{"formula": "amorphous SiO2 with 4.1 OH per nm²", "case": "reaction O-H* + Ru(dmpd)2 → O-Ru(dmpd)* + Hdmpd (Ru(dmpd)2 = bis(2,4-dimethylpentadienyl)ruthenium) at a full inhibitor layer of (dimethylamino)trimethylsilane (bound by SiMe3(NMe2) + H* → SiC3H9* + C2H7N; 2.8 per nm²), 1.45 nm² cell, gas at 10 Pa", "xc": "transition-state theory on ωB97M-V//r²SCAN+rVV10", "remark": "not checked against measurements; from a constrained structure, not a true saddle; one patch of a glass that a learned potential made; the final products' energy is unknown; the slab has a lower form; with estimated vibrations", "log10 of the net rate per site in s⁻¹, ignoring competing reactions (150 °C)": -31.1, "log10 of the net rate per site in s⁻¹, ignoring competing reactions (250 °C)": -25.5, "log10 of the net rate per site in s⁻¹, ignoring competing reactions (350 °C)": -21.6}
{"formula": "amorphous Si3N4 with surface densities of 4.3 NH2 and 4.3 NH per nm²", "case": "reaction N-H* + Hf(NO3)4 → N-Hf(NO3)3* + HNO3 at a full inhibitor layer of acetylacetone (enol) (bound by Hacac + NH2* → C5H7O2* + NH3; 3.4 per nm²), less one molecule per cell,, 1.16 nm² cell, gas at 10 Pa", "xc": "transition-state theory on rev-vdW-DF2//r²SCAN+rVV10", "remark": "not checked against measurements; from a constrained structure, not a true saddle; its edge-sharing tetrahedra may be unusually reactive; one patch of a glass that a learned potential made; the slab has a lower form; the true top may be higher; with estimated vibrations", "log10 of the net rate per site in s⁻¹, ignoring competing reactions (150 °C)": -20.5, "log10 of the net rate per site in s⁻¹, ignoring competing reactions (250 °C)": -16.7, "log10 of the net rate per site in s⁻¹, ignoring competing reactions (350 °C)": -14.6}
{"formula": "bare Ru(0001)", "case": "reaction Ru(C6H6)(chd) → C12H13Ru* + H* (by C-H scission; Ru(C6H6)(chd) = (benzene)(1,3-cyclohexadiene)ruthenium) at a full inhibitor layer of (dimethylamino)trimethylsilane (bound by SiMe3(NMe2) → SiC5H14N* + ½ H2; 1.9 per nm²), 1.57 nm² cell, gas at 10 Pa", "xc": "transition-state theory on rev-vdW-DF2//r²SCAN+rVV10", "remark": "not checked against measurements; assumes that the H is carried off; the inhibitors move aside, over an unknown barrier; with estimated vibrations", "log10 of the net rate per site in s⁻¹, ignoring competing reactions (150 °C)": 1.9, "log10 of the net rate per site in s⁻¹, ignoring competing reactions (250 °C)": 1.3, "log10 of the net rate per site in s⁻¹, ignoring competing reactions (350 °C)": 0.9}
{"formula": "amorphous HfO2 with 6.7 OH/nm²", "case": "reaction O-H* + Hf(NMe2)4 → O-Hf(NMe2)3* + HNMe2 (Hf(NMe2)4 = tetrakis(dimethylamido)hafnium) at a full inhibitor layer of 2,2,6,6-tetramethyl-3,5-heptanedione (enol) (bound by Hthd + OH* → C11H19O2* + H2O; 1.7 per nm²), 1.19 nm² cell, gas at 10 Pa", "xc": "transition-state theory on ωB97M-V//r²SCAN+rVV10", "remark": "not checked against measurements; a surface atom is drawn up, over an unknown barrier; an unconfirmed saddle; one patch of a glass that a learned potential made; with estimated vibrations", "log10 of the net rate per site in s⁻¹, ignoring competing reactions (150 °C)": -18.5, "log10 of the net rate per site in s⁻¹, ignoring competing reactions (250 °C)": -16.0, "log10 of the net rate per site in s⁻¹, ignoring competing reactions (350 °C)": -14.3}
{"formula": "amorphous Al2O3 with 7.2 OH/nm²", "case": "reaction O-[C3H7Cl2Si]* + MoCl5 → O-MoCl4* + [C3H7Cl2Si]Cl at a full inhibitor layer of trichloro(propyl)silane (bound by Si(nPr)Cl3 + H* → SiC3H7Cl2* + HCl; 2.7 per nm²), 1.11 nm² cell, gas at 10 Pa", "xc": "transition-state theory on HSE06-D3(BJ)//r²SCAN+rVV10", "remark": "not checked against measurements; one patch of a glass that a learned potential made; the slab has a lower form; with estimated vibrations", "log10 of the net rate per site in s⁻¹, ignoring competing reactions (250 °C)": -8.6, "log10 of the net rate per site in s⁻¹, ignoring competing reactions (400 °C)": -7.2, "log10 of the net rate per site in s⁻¹, ignoring competing reactions (550 °C)": -6.2}
{"formula": "clean W(110) surface", "case": "reaction Ta(NtBu)(NMe2)3 → C10H26N4Ta* + H* (by C-H scission; Ta(NtBu)(NMe2)3 = (tert-butylimido)tris(dimethylamido)tantalum), 1.13 nm² cell, gas at 10 Pa", "xc": "transition-state theory on optB88-vdW//r²SCAN+rVV10", "remark": "r2SCAN+rVV10 missed its lab check on sticking probabilities; with estimated vibrations", "log10 of the net rate per site in s⁻¹, ignoring competing reactions (150 °C)": 4.1, "log10 of the net rate per site in s⁻¹, ignoring competing reactions (250 °C)": 4.1, "log10 of the net rate per site in s⁻¹, ignoring competing reactions (350 °C)": 4.0, "log10 of the net rate per site in s⁻¹, ignoring competing reactions (450 °C)": 4.0}
{"formula": "bare Mo(110)", "case": "reaction Mo(CO)6 → Mo(CO)5* + CO* at a full inhibitor layer of 2,2,6,6-tetramethyl-3,5-heptanedione (enol) (bound by Hthd → C11H19O2* + ½ H2; 1.3 per nm²), less one molecule per cell,, 1.54 nm² cell, gas at 10 Pa", "xc": "transition-state theory on optB88-vdW//r²SCAN+rVV10", "remark": "not checked against measurements; from a constrained structure, not a true saddle; with estimated vibrations", "log10 of the net rate per site in s⁻¹, ignoring competing reactions (150 °C)": 4.2, "log10 of the net rate per site in s⁻¹, ignoring competing reactions (250 °C)": 4.1, "log10 of the net rate per site in s⁻¹, ignoring competing reactions (350 °C)": 4.0}
{"formula": "TiN(111), with a full layer of NH in the places of the next N", "case": "reaction N-H* + HfCl4 → N-HfCl3* + HCl, 0.93 nm² cell, gas at 10 Pa", "xc": "transition-state theory on rev-vdW-DF2//r²SCAN+rVV10", "remark": "this method missed its lab check on sticking probabilities", "log10 of the net rate per site in s⁻¹, ignoring competing reactions (150 °C)": 4.2, "log10 of the net rate per site in s⁻¹, ignoring competing reactions (250 °C)": 4.1, "log10 of the net rate per site in s⁻¹, ignoring competing reactions (350 °C)": 4.1, "log10 of the net rate per site in s⁻¹, ignoring competing reactions (450 °C)": 4.0}